Calculated properties

Calculations on the reaction Ru(tmm)(CO)3* → Ru(CH2C(CH)CH2)(CO)3* + H* on Ru/Si-terminated CsCl-type RuSi(110) (tmm: trimethylenemethane) with r²SCAN+rVV10//rev-vdW-DF2 (remark: this method puts whole depositions too far uphill) yield a reaction energy E_rxn, non-interacting separate adsorbates of -1.42 eV.
Calculations on wurtzite AlN with 25% Ca and 25% Ge on the cation sublattice (cell and ions relaxed to zero stress, single Al24Ca12Ge12N48 SQS cell) with r²SCAN+rVV10 yield a mean Z*⊥(N), perpendicular to c of -2.63 e and an average cc component of the Born effective charge tensor of N of -2.70 e.